Calculated properties

| Formula | Space group | Case | Theory | Remark | Result |
|---|---|---|---|---|---|
| Sn₃Ni₂RhLa₃ | - | (101̄0)-oriented film, ~13 Å thick, indexed on the ordered crystal's axes | PBEsol | - | a-axis length 4.156 Å; length of lattice vector b 7.372 Å; mean nearest-neighbour distance 2.771 Å; z_max − z_min of the atomic positions 11.32 Å |
| ordered Sn₀.₃₁₂₅Ge₀.₃₁₂₅Si₀.₃₇₅ | P1, #1 | In_Sn defect (site 1 of 5), on 1 of 10 sublattice sites | HSE06 | - | calculated energy gap between occupied and unoccupied states 0.000 eV |
| CrTaB₄ | P6/mmm, #191 | (112̄0) surface, 6.1 Å thick film | PBEsol | - | total magnetic moment per atom 0.0 μ_B/atom |
| Sn₂Rh₂Sr | I4/mmm, #139 | (100) surface, 4.4 Å thick film | PBEsol+DMFT | - | highest long-lived on-site d-electron moment in the paramagnetic (PM) phase 0.084 μB; largest instantaneous d-shell magnetic moment 1.121 μB; mass enhancement factor 1.105 |
| Pb7S3Se3Te | P1 | Bi substituting for Pb (site 2 of 7), 1 in 14 | AM05 | - | calculated maximum gap around the Fermi energy 0.375 eV; calculated energy gap between occupied and unoccupied states 0.000 eV |
| Ta3Mo3S5NSe6 | - | sheet, close pair | PBEsol | doubtful: the cells may differ in a second way, such as a distortion that only some of them made, so their differences needn't come from the stated change | D(E) averaged from about 0.4 eV below to about 0.4 eV above EF 0.463 states/eV per atom |
| CdMg2ZnTe4 | Pmm2 | - | LDA | doubtful: it includes the strain energy of another functional's geometry | energy of mixing ΔE_mix (reference states: CdZn₃Te₄ and CdMg₃Te₄, both in space group Pmm2) 9.140 meV per atom |
| V₅Ba₅O₁₄ | P3̄m1, #164 | N_O defect (2-fold site), on 1 of 14 sublattice sites | OFR2 | - | D(E) averaged from about 0.4 eV below to about 0.4 eV above EF 0.265 states/eV per atom; spin polarization near the Fermi level 86.68 %; net μ_spin per cell 6.005 μB; largest atomic spin magnetic moment 1.923 μB |
| AgRuZrSc | P4mm, #99 | - | PBEsol | - | lowest q = 0 optical phonon frequency ν_opt (minus sign if imaginary) 99.66 cm^-1 |
| AlB2-type TiB₂ | - | - | HSE06 | - | D(E) averaged from about 0.4 eV below to about 0.4 eV above EF 0.114 states/eV per atom |
| Sr₂P | R3̄m, #166 | (112̄0) surface, 8.9 Å thick film | HSE06 | doubtful: the gap is so narrow that the bands may be crossed or inverted | calculated energy band gap 0.1 eV |
| HgCd₂Se₃ | P2₁, #4 | Cd_Hg⁰ defect, supercell size: 24 atoms | r²SCAN | - | average outward breathing displacement of the defect's nearest neighbours -0.018 Å; maximum atomic displacement in the host lattice 0.023 Å |